DFT results

diamond cubic Si (Fd-3m), interstitial As, charge 0, spin 1/2, about Cs symmetry, nucleus: Si with 4 Si at 2.31 to 2.36 Å, 3.77 Å from the atom with the most spin, mean of 2 alike | r2SCAN on HSE06 geometries | net unpaired spin inside the atomic Voronoi polyhedron 0.020 electrons
alpha-quartz silicon dioxide (P3_221), Ir at the Si position, charge 0, spin 3/2, about C1 symmetry, nucleus: Si with 4 O at 1.61 to 1.62 Å, 3.19 Å from the atom with the most spin | HSE06 | net unpaired spin inside the atomic Voronoi polyhedron 0.008 electrons | integrated s spin density inside the atomic PAW sphere 0.001 electrons | p-orbital spin population in the atom's PAW sphere 0.002 electrons | d-projected spin magnetization within the atom's PAW sphere 0.004 electrons
3C-silicon carbide (F-43m), silicon–carbon divacancy, 3C polytype, charge 0, spin 1, about C3v symmetry, nucleus: Si with 4 C at 1.83 to 1.91 Å, 1.83 Å from the atom with the most spin, mean of 3 alike | r2SCAN on HSE06 geometries | net unpaired spin inside the atomic Voronoi polyhedron 0.001 electrons
HfO2 (Pca21), vacancy of Hf next to a vacancy of O, charge -1, spin 1/2, on the O site with 3 Hf at a mean 2.10 Å, about C1 symmetry, nucleus: Hf with 7 O at 2.08 to 2.23 Å, 2.08 Å from the atom with the most spin | PBEsol on HSE06 geometries (remark: this charge is never the stable one; the electron may be partly the host's own) | net unpaired spin inside the atomic Voronoi polyhedron -0.003 electrons
beta-Si3N4 (P63/m), Mg on Si's site next to O on N's site, charge +1, spin 1, on the N site with 3 Si at a mean 1.74 Å, about C1 symmetry, nucleus: Si with 4 N at 1.71 to 1.74 Å, 4.12 Å from the atom with the most spin | HSE06 | net unpaired spin inside the atomic Voronoi polyhedron -0.002 electrons | integrated s spin density inside the atomic PAW sphere -0.003 electrons | p-orbital spin population in the atom's PAW sphere -0.008 electrons | d-projected spin magnetization within the atom's PAW sphere 0.005 electrons
rutile stannic oxide (P4_2/mnm), Ti at the Sn position, charge +1, spin 1/2, about C2v symmetry, nucleus: Sn with 6 O at 2.05 to 2.09 Å, 4.83 Å from the atom with the most spin, mean of 4 alike | r2SCAN on HSE06 geometries | net unpaired spin inside the atomic Voronoi polyhedron 0.000 electrons
ordered Hf0.5Zr0.5O2 (Pc), Ge at the Hf position, polar orthorhombic phase, Hf and Zr in alternate (001) planes, charge +1, spin 1/2, about C1 symmetry, nucleus: Hf with 7 O at 2.01 to 2.60 Å, 2.6 Å from the atom with the most spin | r2SCAN on HSE06 geometries | net unpaired spin inside the atomic Voronoi polyhedron -0.004 electrons
zincblende Si0.5Ge0.5, interstitial H paired with B at the Ge position, an ordered alloy, charge -1, spin 1/2, about C3v symmetry, nucleus: Si with 1 B at 2.05 Å and 3 Ge at 2.40 to 2.44 Å, 4.05 Å from the atom with the most spin, mean of 3 alike | DD-PBE0 on HSE06 geometries (remark: this charge is never the stable one; probably depends on the cell's size) | net unpaired spin inside the atomic Voronoi polyhedron 0.010 electrons